{"formula": "MgZn2O3", "sg": "Cc", "case": "(010) surface", "xc": "DFT (r2SCAN)", "remark": "on (010), next to O and Zn", "r2SCAN energy of H2 fragments coadsorbed on neighboring sites [eV]": -0.49}
{"formula": "Y5W4Mo2O26", "sg": "P-1", "xc": "r²SCAN+U", "bulk elastic modulus [GPa]": 73}
{"formula": "olivine-type Al2BeO4", "case": "(100) slab, slab: large", "xc": "the study of adsorption in HSE06 (starting from r²SCAN's structures)", "E_ads of OH (HSE06) [eV]": 0.82}
{"formula": "Ga2Ni3Ge", "sg": "P6/mmm, no. 191", "xc": "DFT (r2SCAN)", "volumetric mass density [g/cm^3]": 7.75, "energy above the convex hull of competing phases [meV per atom]": 40, "cohesive energy (E_coh) [eV/atom]": 4.24, "N(EF) [per eV per atom]": 0.53}